{"formula": "NiSe", "sg": "P3̄m1, #164", "xc": "HSE06", "D(E) averaged from about 0.4 eV below to about 0.4 eV above EF [states/eV per atom]": 0.579}
{"formula": "ZrNbTa₂SiGe", "sg": "Imm2, #44", "xc": "MACE-MPA-0 (machine-learned potential)", "V/N [Å³ per atom]": 18}
{"formula": "CrFePd₂Pt₄", "sg": "P4/mmm, #123", "xc": "MACE-MPA-0 (machine-learned potential)", "elastic stiffness constant C44 [GPa]": 117.7, "maximum phonon frequency at Γ (simulation cell) [cm⁻¹]": 203.8, "ΔH_mix relative to CrFePt₆ (P4/mmm) and CrFePd₆ (P4/mmm) [meV atom⁻¹]": -16.19, "Poisson's ratio (Hill)": 0.312, "longitudinal sound speed in the polycrystalline material [km s⁻¹]": 4.710, "transverse wave speed cT in a polycrystalline solid [km s⁻¹]": 2.460}
{"formula": "BaPdRhGe₂", "sg": "I4̄m2, #119", "case": "point defect In_Pd, 1-in-5 replacement", "xc": "SG4", "remark": "doubtful: it includes the strain energy of another functional's geometry", "substitution energy [eV]": 1.5}
{"formula": "Mo₃S₃SeTe₂", "sg": "Cm, #8", "xc": "HSE06+D3", "V/N [Å³ per atom]": 21}
{"formula": "CoPtPdCu", "sg": "P4mm", "xc": "r2SCAN", "D(E) averaged from about 0.4 eV below to about 0.4 eV above EF [states/eV per atom]": 0.718, "spin polarization near the Fermi level [%]": -53.67, "largest local spin magnetic moment μ_spin [μB]": 2.218}
{"formula": "ZrTiTe₄", "sg": "P2/m, #10", "case": "point defect In_Ti, 1-in-4 replacement", "xc": "r2SCAN+D3(BJ)", "cell length a [Å]": 6.647, "cell parameter along the b axis [Å]": 3.944, "cell parameter along the c axis [Å]": 6.805, "avg. dopant–NN distance (6 neighbors) [Å]": 2.969, "volumetric strain based on volume per atom [%]": 2.973}
{"formula": "Zn2SiO4-V", "sg": "Imma", "case": "Cu substituting for Si, 1 in 4", "xc": "PBEsol+DMFT", "largest persistent d-electron local moment in the paramagnet [μB]": 0.552, "largest instantaneous d-shell moment m_inst [μB]": 0.962}